DFT results

When an O atom (neighbours Ga at 1.91 Å (which has 5 O), Ga at 1.91 Å (5 O), In at 2.20 Å (5 O); 3.59 Å from the defect) at an O vacancy holding one H (charge -1; as H on metal; the missing O was bonded to 2 In and 1 Ga; nearest metals Zn at 1.5 Å, In at 1.9 Å, Zn at 2.1 Å, Zn at 2.6 Å and Ga at 3.0 Å) in a-InGaZnO4 cooled at a rate of 270 × 10¹² K/s is calculated with LAK ΔSCF on r²SCAN geometries (remark: not checked against measurements; a learned potential made the glass; metals trap two of the electrons, and in HSE06 such forms are almost never as stable as charge +1; includes a lasting rearrangement of the glass; without the cell's charged background, about 0.2 eV higher per unit of positive charge), the O 1s XPS binding energy shift vs. the mean over O atoms in the defect-free film is -0.22 eV. When the N-vacancy pair (N_O–V_O) in alpha-quartz silica (charge -1, atom: O with 2 Si at 1.61 to 1.67 Å, 2.5 Å from the defect) is calculated with r²SCAN ΔSCF (remark: such values missed their lab check), the O 1s binding energy shift with respect to the pristine bulk is -1.71 eV, the initial-state component of the oxygen 1s XPS chemical shift, referenced to the defect-free host is -1.37 eV and the final-state contribution to the O 1s core-level shift relative to the perfect crystal is -0.34 eV.